| compound | symmetry | case | functional | remark | result |
|---|---|---|---|---|---|
| an O vacancy in amorphous In-Zn oxide (In:Zn = 1:5) | - | 150-atom sample no. 5, Fermi level at the conduction band minimum, against ½O2 | HSE06 | a learned potential made the glass; not checked against measurements | formation energy at the most stable site (charge +2) 2.11 eV; formation energy at the most stable site (charge 0) 2.25 eV |
| sinoite (Si2N2O) | - | pair made of a C-for-N substitution and a N vacancy defect, charge -1, spin 1/2, about C1 symmetry, nucleus: Si with 1 O at 1.62 Å and 3 N at 1.70 to 1.72 Å, 2.95 Å from the atom with the most spin | PBEsol on HSE06 geometries | - | net spin on the atom (in its Voronoi cell) 0.013 electrons |
| gas-phase reaction Si(CH3)3(N(C(CH3)(NCH3))(CH3)) → Si(CH3)3(NC(CH3)(NCH3)) + CH3 | - | - | RPBE//PBE0-D3(BJ) | not checked against measurements; a species has a lower, rearranged form | reaction enthalpy at 298 K 270.8 kJ/mol |
| Ca1 Hg2 | P6/mmm | after r2SCAN structural relaxation | r2SCAN + SOC + Boltzmann transport with a constant mean free path | the same calculation in r2SCAN missed its lab check | ordinary weak-field Hall coefficient at 295 K (negative if electron-like) (field along a) 0.687 ×10⁻¹⁰ m³/C; ordinary weak-field Hall coefficient at 295 K (negative if electron-like) (field along c) 9.13 ×10⁻¹⁰ m³/C; ordinary weak-field Hall coefficient at 295 K (negative if electron-like) (averaged over directions) 3.50 ×10⁻¹⁰ m³/C |
| Ti-decorated Σ7(321)/[-111] STGB in fcc-Cu | - | 1.05 solute atoms/nm² | r2SCAN | this method missed its lab check | segregation energy from its most stable site in bulk Cu (negative if bound) (most stable site) -0.58 eV |
| Br-atom loss on electron ionization of gaseous TiOBr2 (products: TiOBr⁺ + Br + 2 e⁻) | - | - | ωB97M-V//ωB97X-D3(BJ) | not checked against measurements | thermochemical threshold energy at 0 K 11.76 eV |
| 2L MoS2 (3R, AbA/BcB) | - | under 1 GPa of vertical compressive stress, atomic planes lettered upward, capitals mark anions | r2SCAN+rVV10 | not checked against measurements | electron transfer from the lower layer to the upper 2.29 ×10¹² cm⁻² |
| gas-phase ligand-exchange reaction B(CH3)3 + Zn(C2H5)2 → B(CH2CH3)(CH3)2 + Zn(C2H5)(CH3) | - | - | PW6B95-D3(BJ)//ωB97X-D3(BJ) | not checked against measurements | reaction enthalpy at 298 K -12.2 kJ/mol |